| Crystal | Space group | Case | Method | Remark | Result |
|---|---|---|---|---|---|
| Ag$_3$Se$_3$Sm | R$\bar{3}$ | - | r2SCAN+rVV10 | - | ΔE$_f$ -0.85 eV per atom |
| Fe$_{13}$Ge$_2$ | C2/m | (20$\bar{1}$) surface plane | DFT-r2SCAN | - | surface energy γ 2.10 J/m² |
| hexagonal GST-147 | P$\bar{3}$m1 | neutral V$_{Te}$ | r2SCAN+rVV10 | - | change in net spin moment caused by a single vacancy 0.00 Bohr magnetons |
| FeGa$_2$Mn | Pmmm | - | DFT-r2SCAN | - | mean atomic volume 13.5 Å³/atom |
| wurtzite-derived Mg$_2$N$_3$Sb | - | - | HSE06+D3 | - | calculated E$_{gap}$ 2.90 eV |
| As$_2$Cu$_2$Li | C2/m | (11$\bar{1}$) surface plane | DFT-r2SCAN | - | surface energy γ 0.45 J/m² |
| NbV3O10 | P-4m2 | - | DFT-HSE06 | - | calculated E$_{gap}$ 2.61 eV |
| MnP-type palladium monogermanide | Pnma | (011) surface plane | RPBE | - | work function φ 4.40 eV |
| IrSc$_3$Si$_3$ | Pnma | (201) surface plane | DFT-r2SCAN | - | surface energy γ 1.68 J/m² |
| kesterite BeCu$_2$Se$_4$Sn | - | Pd$_{i}$ | the study of a defect (r2SCAN, against HSE06's band edges) | - | defect formation energy at mid-gap under the most favorable growth conditions 1.76 eV; interstitial formation energy at mid-gap (elemental reference) 1.11 eV |
| Ag$_2$KPS$_4$ | I$\bar{4}$2m | permittivity: HSE06 | an optimally tuned hybrid (PBE-based, from HSE06's permittivity) | - | tuned percentage of short-range HF exchange 30.0 %; spread of the Wannier function used for tuning 3.04 Å² |
| Ir$_3$Mg$_2$Ti | P$\bar{3}$m1 | - | DFT-r2SCAN | - | ΔE$_f$ -0.69 eV per atom |
| Dy2Zr2N3 | C2/m | - | DFT-r2SCAN | - | mean atomic volume 15.4 Å³/atom |
| pyrite-type platinum diphosphide | - | (210) surface plane | DFT-r2SCAN | may be polar | surface energy γ 1.96 J/m² |
| In6S7 | P21/m | (103) surface | r2SCAN+rVV10 | - | surface energy γ 0.53 J/m² |
| CuHf$_5$Sb$_3$ | P6$_3$/mcm | - | DFT-r2SCAN | - | particle elongation (Gibbs–Wulff construction) 1.18; flatness of the equilibrium crystal shape 1; fraction of the Wulff shape covered by the predominant {hkl} family 56 %; surface energy weighted by Wulff facet area fractions 1.329 J/m²; formation energy of a 5 nm nanoparticle -0.331 eV per atom; Wulff crystal sphericity 0.93 |
| Cu$_2$TiZr$_3$ | Fd$\bar{3}$m | - | DFT-r2SCAN | - | ΔE$_f$ -0.08 eV per atom |
| AgCu$_2$Y$_2$ | P4/mbm | - | r2SCAN+rVV10 | - | modulus of elasticity in shear 16 GPa; Young modulus 45 GPa |
| C$_4$KLaN$_8$Si | P2$_1$2$_1$2 | - | evGW0 from r2SCAN | - | minimum direct band gap (evGW0) 7.40 eV |
| MgSbO3 | R3 | - | DFT-r2SCAN | - | ΔE$_f$ -1.99 eV per atom |
| HgLi$_2$O$_4$Si | Pmn2$_1$ | - | r2SCAN+rVV10 | - | mean atomic volume 11.0 Å³/atom |
| AlGaMgO$_4$ | Imma | - | DFT-r2SCAN | - | magnetic moment 0.00 μ_B/atom |
| BaCdS2 | Pnma | (001) surface | band alignment (HSE06, as a correction to r2SCAN+rVV10) | about 1.6 eV less on a face of like energy | VBM offset below the O₂/H₂O redox level at pH 7 (HSE06) 1.20 eV |
| scheelite-type CaMoO4 | I41/a | - | DFT-r2SCAN | - | total (electronic + ionic) dielectric constant ε$_0$ for screening of a point charge 10.8 |